- bismuth chromium oxide Bi14CrO24 in #1: DFT (r2SCAN) average volume of bismuth atoms by Bader partitioning 20.4 Å³, average volume of chromium atoms by Bader partitioning 7.3 Å³, average volume of oxygen atoms by Bader partitioning 15.1 Å³
- magnesium palladium copper germanide Mg2PdCuGe2 in #72: DFT (r2SCAN) average volume of magnesium atoms by Bader partitioning 6.5 Å³, average volume of palladium atoms by Bader partitioning 20.0 Å³, average volume of copper atoms by Bader partitioning 14.8 Å³, average volume of germanium atoms by Bader partitioning 27.2 Å³
- CsSeF6 in #166: DFT (r2SCAN) average volume of cesium atoms by Bader partitioning 35.7 Å³, average volume of selenium atoms by Bader partitioning 7.4 Å³, average volume of fluorine atoms by Bader partitioning 17.0 Å³
- magnesium zinc tin fluoride MgZnSnF6 in #149: DFT (r2SCAN) average volume of magnesium atoms by Bader partitioning 4.5 Å³, average volume of zinc atoms by Bader partitioning 8.6 Å³, average volume of tin atoms by Bader partitioning 20.1 Å³, average volume of fluorine atoms by Bader partitioning 15.1 Å³
- Ba-Pt-Zn-In compound Ba2Pt4ZnIn3 in #115: DFT (r2SCAN) average volume of barium atoms by Bader partitioning 25.7 Å³, average volume of platinum atoms by Bader partitioning 27.7 Å³, average volume of zinc atoms by Bader partitioning 16.4 Å³, average volume of indium atoms by Bader partitioning 19.6 Å³
- Hf2MnIr in Fm-3m: DFT (r2SCAN) average volume of hafnium atoms by Bader partitioning 12.9 Å³, average volume of manganese atoms by Bader partitioning 15.3 Å³, average volume of iridium atoms by Bader partitioning 24.9 Å³
- Sr2YbI6 in P-31m: r2SCAN+rVV10 average volume of strontium atoms by Bader partitioning 20.4 Å³, average volume of ytterbium atoms by Bader partitioning 18.6 Å³, average volume of iodine atoms by Bader partitioning 54.7 Å³
- scandium platinum gallium silicide Sc2Pt2Ga3Si in #8: DFT (r2SCAN) average volume of scandium atoms by Bader partitioning 11.2 Å³, average volume of platinum atoms by Bader partitioning 23.9 Å³, average volume of gallium atoms by Bader partitioning 15.7 Å³, average volume of silicon atoms by Bader partitioning 14.9 Å³
- Li2S2O6·2H2O in #62: r2SCAN+rVV10 average volume of lithium atoms by Bader partitioning 3.2 Å³, average volume of hydrogen atoms by Bader partitioning 1.8 Å³, average volume of sulfur atoms by Bader partitioning 5.4 Å³, average volume of oxygen atoms by Bader partitioning 15.7 Å³
- titanium sulfide TiS2 in #166: r2SCAN+rVV10 average volume of titanium atoms by Bader partitioning 8.6 Å³, average volume of sulfur atoms by Bader partitioning 27.4 Å³
- MgFe3P3O12 in #1: r2SCAN+U average volume of magnesium atoms by Bader partitioning 5.1 Å³, average volume of iron atoms by Bader partitioning 11.6 Å³, average volume of phosphorus atoms by Bader partitioning 2.8 Å³, average volume of oxygen atoms by Bader partitioning 17.3 Å³
- La-Co-In compound La12Co5In in #71: DFT (r2SCAN) average volume of lanthanum atoms by Bader partitioning 29.1 Å³, average volume of cobalt atoms by Bader partitioning 24.3 Å³, average volume of indium atoms by Bader partitioning 44.0 Å³
- InPF6 in R-3m: DFT (r2SCAN) average volume of indium atoms by Bader partitioning 29.7 Å³, average volume of phosphorus atoms by Bader partitioning 2.2 Å³, average volume of fluorine atoms by Bader partitioning 14.6 Å³
- brucite-type MnO2H2: r2SCAN+U+rVV10 average volume of manganese atoms by Bader partitioning 10.2 Å³, average volume of oxygen atoms by Bader partitioning 14.6 Å³, average volume of hydrogen atoms by Bader partitioning 2.1 Å³
- formicaite (C2H2CaO4): r2SCAN+rVV10 average volume of calcium atoms by Bader partitioning 11.9 Å³, average volume of hydrogen atoms by Bader partitioning 5.7 Å³, average volume of carbon atoms by Bader partitioning 6.1 Å³, average volume of oxygen atoms by Bader partitioning 16.9 Å³
- chromium germanide Cr5Ge3 in #140: DFT (r2SCAN) average volume of chromium atoms by Bader partitioning 12.2 Å³, average volume of germanium atoms by Bader partitioning 18.9 Å³
- tin iodide SnI4 in #215: r2SCAN+rVV10 average volume of tin atoms by Bader partitioning 22.2 Å³, average volume of iodine atoms by Bader partitioning 50.7 Å³
- Cr-Pt-Sn compound CrPt2Sn4 in #166: DFT (r2SCAN) average volume of chromium atoms by Bader partitioning 14.2 Å³, average volume of platinum atoms by Bader partitioning 24.3 Å³, average volume of tin atoms by Bader partitioning 22.2 Å³
- TiCrP in Pnma: DFT (r2SCAN) average volume of titanium atoms by Bader partitioning 10.2 Å³, average volume of chromium atoms by Bader partitioning 11.4 Å³, average volume of phosphorus atoms by Bader partitioning 18.5 Å³
- ThLiAsO in #129: DFT (r2SCAN) average volume of lithium atoms by Bader partitioning 3.5 Å³, average volume of thorium atoms by Bader partitioning 19.6 Å³, average volume of arsenic atoms by Bader partitioning 35.6 Å³, average volume of oxygen atoms by Bader partitioning 11.9 Å³
- Ba-Ir-Ga compound Ba3Ir4Ga4 in #217: DFT (r2SCAN) average volume of barium atoms by Bader partitioning 25.4 Å³, average volume of iridium atoms by Bader partitioning 24.3 Å³, average volume of gallium atoms by Bader partitioning 18.1 Å³
- strontium aluminum germanide Sr3Al4Ge2 in #189: DFT (r2SCAN) average volume of strontium atoms by Bader partitioning 19.2 Å³, average volume of aluminum atoms by Bader partitioning 22.8 Å³, average volume of germanium atoms by Bader partitioning 33.9 Å³
- GaY4PS2 in #10: DFT (r2SCAN) average volume of yttrium atoms by Bader partitioning 15.7 Å³, average volume of gallium atoms by Bader partitioning 32.2 Å³, average volume of phosphorus atoms by Bader partitioning 30.7 Å³, average volume of sulfur atoms by Bader partitioning 28.5 Å³
- bismuth thorium nitride BiTh2N2 in #139: DFT (r2SCAN) average volume of bismuth atoms by Bader partitioning 45.2 Å³, average volume of thorium atoms by Bader partitioning 21.8 Å³, average volume of nitrogen atoms by Bader partitioning 14.2 Å³